DFT results

crystal & space group & case & method & remark & bulk modulus [GPa] \\
\hline
TaCu₃Al & Cmcm & - & MACE-MPA-0 (machine-learned potential) & doubtful: it relaxed to a cell whose proportions differ from the given one's by over 8% & 148 \\
Cd₃Hg₂Se₄Te & R3m & - & PET-OMAD-S+D3(BJ) (machine-learned potential) & - & 53 \\
Nb5Ta4Co & P4/mmm & - & SevenNet-l3i5 (machine-learned potential) & - & 185 \\
Hf₆SnBi₂ & P6̄2c & - & PBEsol & - & 119 \\
Cd₇HgSe₇Te & P3m1 & - & PET-OMat-S (machine-learned potential) & - & 42 \\
Fe₃In₂Si₄ & Cmcm & - & PET-OMat-S (machine-learned potential) & - & 130 \\
CoNi3Cu4 & Cmm2 & - & MACE-MPA-0 (machine-learned potential) & - & 163 \\
TaMoO₅ & P4/nmm & - & MACE-MPA-0 (machine-learned potential) & - & 93 \\
TaMnC & P6̄2m & - & PET-OMat-S (machine-learned potential) & - & 319 \\
TbYIn₂Al₄ & P4/mmm & - & MACE-MPA-0 (machine-learned potential) & - & 64 \\
Mg₃CdAg₂ & P4/mmm & - & SevenNet-0 (machine-learned potential) & doubtful: it relaxed to a cell whose proportions differ from the given one's by over 8% & 52 \\
Ru₃Ni₂Co₂ & C2/m & - & MACE-MPA-0 (machine-learned potential) & - & 240 \\
NbVN & P4/nmm & - & PBEsol & - & 284 \\
Ta₄Mo₃Ir & Pmmm & - & HSE06 & - & 261 \\
Zn₂SbTi₃O₈ & R3̄m & at the lattice parameters of Zn₂SbNi₃O₈ & PBEsol & - & 233 \\
BiGaSO₆ & P312 & - & PBEsol & - & 165 \\
RbLiCrO4 & P63 & - & PET-OMat-S (machine-learned potential) & - & 27 \\
Zr₆RuSe & P1̄ & - & PBEsol & - & 108 \\
BaPdBi2 & Cmcm & - & PET-MAD-S 1.6 (machine-learned potential) & - & 51 \\
Al3Se2 & R-3m & - & r2SCAN & - & 60 \\
Y₂PdZn & P4/mmm & - & PBEsol & - & 80 \\
Au₅Cu₃ & P4/mmm & - & MACE-MPA-0 (machine-learned potential) & - & 131 \\
Mn2Ti2CSi2 & I4/mmm & on the lattice of Mn2Zr2CSi2 & r2SCAN & doubtful & 107 \\
TlVF6 & R-3 & on the lattice of TlCrF6 & r2SCAN & doubtful & 54 \\
BaMgSbH & P4/nmm & - & r2SCAN & - & 33 \\
PbMgSn₂S₄ & Cmmm & - & PBEsol & - & 64 \\
K2AlH5 & P4/mmm & - & r2SCAN & - & 22 \\
In₂Sb₅ & R3̄m & - & PET-OMAD-S (machine-learned potential) & - & 51 \\
Sr₂IrRhZn₄ & Amm2 & - & PET-OMAD-S (machine-learned potential) & - & 51 \\
BeHgGe₂As₄ & I4̄2m & - & PET-MAD-S 1.6 (machine-learned potential) & - & 66 \\
Mg₂Zn₂S₃Te & R3m & - & PET-OMat-S (machine-learned potential) & - & 52 \\
VPt3 & P63/mmc & - & MEAM (force field) & - & 284 \\